crystal	space group	functional	crystallographic density Dx [g/cm^3]	average nearest-neighbor distance [Å]
Hf4CN2	No. 139	GGA-PBEsol	13.50	2.224